WTi₃Sc₄N₈ (001) (Pmmn, no. 59)
functional: r2SCAN
WF: 2.8 eV

NiTe₃ (02-21) (P-3m1, no. 164), spin polarisation off
functional: r2SCAN+rVV10
WF: 5.0 eV